Calculated properties

MoSeTe3W (space group Pm) | DFT-PBEsol (remark: doubtful) | harmonic average of the effective mass of holes over crystal directions: 1.224 m₀
SnSSe (space group Cm), sheet, 1 layer | PBE+D3(BJ) (remark: doubtful) | harmonic average of the effective mass of holes over crystal directions: 0.428 m₀
BRbSe3 (space group P2_1/c) | DFT-PBEsol | harmonic average of the effective mass of holes over crystal directions: 1.027 m₀
Ba2CaHfO9Zr2 (space group Amm2) | DFT-PBE (remark: doubtful) | harmonic average of the effective mass of holes over crystal directions: 1.341 m₀
AlCd2In3O8 (space group R-3m) | DFT-PBE (remark: doubtful) | harmonic average of the effective mass of holes over crystal directions: 1.606 m₀
Al3N5ScY (space group Cm) | DFT (LDA) | harmonic average of the effective mass of holes over crystal directions: 0.584 m₀
In2ScGaO6 (space group R3) | DFT (LDA) (remark: doubtful) | harmonic average of the effective mass of holes over crystal directions: 1.905 m₀
YScTaNbO8 (space group P2) | DFT (r2SCAN) | harmonic average of the effective mass of holes over crystal directions: 2.042 m₀ | formation energy referenced to the P2 phases of YScTa2O8 and YScNb2O8: -0.508 meV/atom